Simulation summary

rhombohedral AlN2Sc (space group R3m)
functional: PBE
cell volume per atom: 12.6 Å³/atom

rhombohedral AlBiInP (space group R3m), -4.5% biaxial strain in the (0001) plane
functional: MACE-MPA-0 (machine-learned potential)
cell volume per atom: 28.2 Å³/atom

orthorhombic CoNiSn2 (space group Pmma)
functional: PBEsol
cell volume per atom: 16.7 Å³/atom

Ni6As2P (space group P-6), +2.25% biaxial strain in the (0001) plane
functional: r²SCAN+rVV10
cell volume per atom: 11.9 Å³/atom